DFT results

RPBE//rev-vdW-DF2 predicts that the reaction CH3CH(CH3)OH* → CH3CH(CH2)OH* + H* on Ru(0001) precovered with 1.9 (MeCp) per nm² (1.59 nm² cell) (remark: the reactant is unbound in this method, so this means little) has an activation barrier from the adsorbed reactant of 1.19 eV.
rev-vdW-DF2 gives IrCl(CO)3_ads → IrCl(CO)2_ads + CO_ads on the Ir(111) slab (areal density of preadsorbed CO = 5.8 nm⁻²) (1.03 nm² of surface per periodic cell) (remark: this method missed its lab check on clean surfaces' barriers; the layer rearranges into a higher form than its reference, and a lower one may exist) an activation barrier from the adsorbed reactant of 0.28 eV, an energy of the transition state relative to the gas-phase reactant of -2.19 eV and an energy of the transition state less that on the clean surface, both relative to the gas of 1.12 eV.
r2SCAN+rVV10//rev-vdW-DF2 predicts that the reaction AlH2(EtCp)* → AlH(EtCp)* + H* on Al/Ru-terminated RuAl(110) (remark: the same calculation in rev-vdW-DF2 missed its lab check; an adsorbate's ring lies on the surface, and has nearly left its metal; the slab's lower magnetic state isn't used; the top lies below the separated reactants or products) has an activation barrier from the adsorbed reactant of 0.03 eV.
r2SCAN+rVV10//rev-vdW-DF2 gives Si3H8* → SiH3SiH2* + SiH3* on Co-precovered, Si-terminated CoSi2(111) (5.4 Co/nm²) (1.12 nm² of surface per periodic cell) (remark: the same calculation in rev-vdW-DF2 missed its lab check on clean surfaces' barriers; may include the slab's own magnetism; a pose with a barely broken bond is lower; an adsorbed state may be short-lived; it may split as it lands; the program warned about an electronic state; the path may rise further; only an estimate, as no saddle converged) an activation barrier from the adsorbed reactant of 0.35 eV.
rev-vdW-DF2 gives CH3CH(CH3)CH3(ads) → CH3CH(CH2)CH3(ads) + H(ads) on Al-terminated Ni2Al3(10-11) (remark: this method missed its lab check) an activation barrier from the adsorbed reactant of 1.20 eV and an energy of the transition state relative to the gas-phase reactant of 0.80 eV.
RPBE//rev-vdW-DF2 gives CH3CH(CH3)NCHCH3(ads) → CH3CH(CH3)NCCH3(ads) + H(ads) on Al-terminated NiAl(100) an activation barrier from the adsorbed reactant of 0.42 eV and an energy of the transition state relative to the gas-phase reactant of -0.69 eV.
RPBE//rev-vdW-DF2 predicts that SiF3I(ads) → SiF2I(ads) + F(ads) on Si-terminated Mo5Si3(110) (remark: the saddle is mainly another motion than the bond's breaking; the reactant is unbound in this method, so this means little) has an activation barrier from the adsorbed reactant of 1.05 eV.
r2SCAN+rVV10//rev-vdW-DF2 gives the Si2Cl6* → SiCl2SiCl3* + Cl* step on a NiSi(111) slab with Ni/Si termination and 1.3 iPr-amd per nm² already adsorbed (1.54 nm² cell, iPr-amd: N,N'-diisopropylacetamidinate) (remark: the same calculation in rev-vdW-DF2 missed its lab check on clean surfaces' barriers) an activation barrier from the adsorbed reactant of 0.61 eV and an energy of the transition state relative to the gas-phase reactant of -0.03 eV.
RPBE//rev-vdW-DF2 gives RhCl(PF3)2* → Rh(PF3)2* + Cl* on Rh(111) already carrying 15.9 × 10¹⁴ Zn adatoms/cm² (1.57 nm² of surface per periodic cell) (remark: it may split as it lands) an activation barrier from the adsorbed reactant of 0.06 eV.
RPBE//rev-vdW-DF2 gives the surface reaction Al(C2H5)I* → Al(C2H5)* + I* over θ-CuAl2(101) (Al/Cu termination) an activation barrier from the adsorbed reactant of 0.24 eV.
optB88-vdW//rev-vdW-DF2 gives SiH3Cl* → SiH2Cl* + H* on Ru/Si-terminated CsCl-type RuSi(110) with 13.4 O/nm² preadsorbed (0.97 nm² of surface per periodic cell) (remark: the same calculation in rev-vdW-DF2 missed its lab check on clean surfaces' barriers; the surface itself rearranges; the layer rearranges into a lower form than its reference; it may split as it lands; the layer has a lower arrangement that the search missed; counts from the reactant's rearranged layer; may include a further rebuilding of the surface) an activation barrier from the adsorbed reactant of 1.67 eV.
rev-vdW-DF2 gives CH2* → CH* + H* on Si-terminated IrSi(011) (b < a < c) with 7.6 Si nm⁻² preadsorbed (1.57 nm² of surface per periodic cell) (remark: this method missed its lab check on clean surfaces' barriers) an activation barrier from the adsorbed reactant of 1.29 eV, a reverse activation barrier from the separately adsorbed products of 1.74 eV and an energy of the transition state less that on the clean surface, both relative to the gas of -0.76 eV.